First-principles data

monoclinic ZrO<sub>2</sub>, complex formed by Zr-site Si and interstitial O, charge +1, spin 1/2, about C1 symmetry, nucleus: O with 3 Zr at 2.05 to 2.12 Å, 2.54 Å from the atom with the most spin by r²SCAN on HSE06 geometries (remark: in a test radical the isotropic part was over 25% off the all-electron value) => isotropic ¹⁷O hyperfine coupling a -3.40 MHz, axial ¹⁷O hyperfine coupling b (A∥ = a + 2b) -4.05 MHz
CH<sub>3</sub>OH* → CH<sub>2</sub>OH* + H* on Ir(111) precovered with 3.9 CO/nm², A = 1.03 nm² by optB88-vdW//rev-vdW-DF2 (remark: the same calculation in rev-vdW-DF2 missed its lab check on clean surfaces' barriers; any barrier to entering the layer is left out) => energy of the transition state relative to the gas-phase reactant 0.36 eV
GaP, Ga-site Ru, charge +1, atom: Ga with 4 P at 2.35 to 2.41 Å, 3.8 Å from the defect by r2SCAN => Bader charge of Ga (ground state) 0.78 e, change in the Bader charge of Ga (from the perfect crystal) -0.02 e
B/P co-doped amorphous silica (3 B and 2 P per 14 Si, Si<sub>28</sub>B<sub>6</sub>P<sub>4</sub>O<sub>75</sub> supercell), reaction P-O + CH3OH → P-OCH3 + H-O of one molecule with one P-O bond, at one 1.57 Å bond picked for a low product, with the attacked P bonded to 4 O, and the leaving O to 1 P and 1 Si at an angle of 151° to the bond, in the product by r²SCAN+rVV10 (remark: the glass is a bond-switching model) => Bader charge of the attacked P 3.77 e, Bader charge of the leaving O -1.51 e, Bader charge of the molecule's O -1.35 e, Bader charge of the transferred H 0.70 e
4H-SiC, complex formed by Si-site B and C-site S, 4H polytype, charge 0, spin 1/2, on the hexagonal site of C and the hexagonal site of Si, about Cs symmetry, nucleus: C with 4 Si at 1.89 Å, 3.57 Å from the atom with the most spin, mean of 2 alike by r²SCAN on HSE06 geometries (remark: the cell is far too small for this state; sensitive to the k-mesh; in a test radical the isotropic part was over 25% off the all-electron value) => isotropic ¹³C hyperfine coupling a 31.4 MHz, axial ¹³C hyperfine coupling b (A∥ = a + 2b) -0.17 MHz
wurtzite AlN in P63mc, Ti on Al's site next to Zr on Al's site, charge +1, spin 1/2, about Cs symmetry by r²SCAN on HSE06 geometries => net spin on all the Al atoms 0.06 electrons, net spin on all the N atoms 0.12 electrons, net spin on all the Ti atoms 0.75 electrons, net spin on all the Zr atoms 0.07 electrons
non-crystalline In-Zn oxide of metal composition In:Zn = 2:1, O atom (bonded to 4 In; 3.09 Å from the defect) at an O vacancy holding two H (charge +2; as one H on metal and a hydroxyl; the missing O was bonded to 4 In; nearest metals In at 2.1 Å, In at 2.3 Å, In at 2.3 Å, In at 2.7 Å and Zn at 3.7 Å) by HSE06 on r²SCAN geometries (remark: such values missed their lab check; a learned potential made the glass) => quadrupole coupling C_Q of ¹⁷O 2.35 MHz
MgO, missing Mg atom, spin state with total moment 3 μB for defect charge +1 and 2 μB for defect charge 0 by HISS (remark: the carrier changes its orbital on the way; such barriers missed their lab check, and real ones can be far lower) => Marcus capture barrier (hole capture at charge 0) 0.05 eV
hexagonal La<sub>2</sub>O<sub>3</sub> in P-3m1, La-site Ir by r2SCAN (remark: this charge state isn't settled) => Bader charge of the Ir atom (defect charge +6) 2.30 e
amorphous mixed oxide of indium, gallium and zinc in the atomic proportions 2:1:2, O atom (bonded to 2 In and 2 Zn; 3.80 Å from the defect) at an O vacancy (charge 0; the missing O was bonded to 1 Ga and 3 Zn; nearest metals Zn at 1.2 Å, Ga at 1.9 Å, Zn at 2.3 Å, Zn at 2.6 Å and Zn at 3.6 Å) by r2SCAN (remark: not checked against measurements; a learned potential made the glass; with the core hole its sign may differ) => initial-state O 1s binding-energy shift (relative to its element's mean in the defect-free film) -0.17 eV, initial-state O 1s binding-energy shift (relative to the same atom without the defect) 0.21 eV
NbN in P-6m2, Sn migration by the vacancy mechanism, on Nb's site, paired with a vacancy of Nb by PBEsol on r²SCAN geometries (remark: the same calculation in r2SCAN missed its lab check) => activation energy of diffusion at a fixed vacancy concentration 2.90 eV
wet-chemical oxidation of the Ge-Ge bond in the germanium model cluster GeH<sub>2</sub>(OH)-GeH<sub>3</sub> by aqueous H<sub>2</sub>O<sub>2</sub> containing F⁻, one-step oxidation mechanism, with 3 additional explicit waters, etchant as a preformed complex at 1 M by LC-ωPBE-D3(BJ)/SMD//B3LYP-D4 (remark: this method missed its lab check; ωB97M-V's barriers for Ge and SiGe are far above those from measured etch rates) => Gibbs energy barrier at 25 °C (largest rise from the reactants or any minimum reached first) 156.3 kJ/mol, log10 of the Eyring rate per bond in s⁻¹ (25 °C, 1 mol/L of preassociated etchant) -14.6
vitreous GeSe, reaction Ge-Se + CH3OH → Ge-OCH3 + H-Se of one molecule with one Ge-Se bond, one scissile bond of 2.36 Å selected for a low-lying transition state, with 4 Se around the target Ge and 2 Ge around the leaving Se, whose other bond is at 97° to it by r²SCAN on r²SCAN+rVV10 geometries (remark: the same calculation in r2SCAN+rVV10 missed its lab check on reaction energies; a learned potential made the glass) => reaction energy (from the free gas and the empty glass, negative if favourable) 0.81 eV
the reaction Al(CH3CH(CH2)CH3)3F* → Al(CH3CH(CH2)CH3)2F* + CH3CH(CH2)CH3* on Al/Ir-terminated IrAl(110) by rev-vdW-DF2 (remark: the path may not begin at the reactant's pose; DFT didn't follow the whole path) => Al-C distance in the transition state (breaking bond) 2.52 Å, magnitude of the transition state's imaginary frequency (rigid slab) 64 cm-1, zero-point correction to the forward barrier -0.03 eV
Zn<sub>4</sub>SeS<sub>3</sub> in P-43m, S-site B, chemically ordered alloy by HSE06 (remark: a charge may not be stable; an unsure finite-size correction; the host's gap may be too narrow) => transition level above valence band (+5/+3) 0.21 eV, transition level below conduction band (+5/+3) 2.82 eV
CH<sub>2</sub>CHCH* dissociation to C<sub>2</sub>H<sub>2</sub>* + CH<sub>2</sub>* on Ni<sub>2</sub>Al<sub>3</sub>(10-11)-Al by rev-vdW-DF2 (remark: this method missed its lab check) => activation barrier from the adsorbed reactant 1.13 eV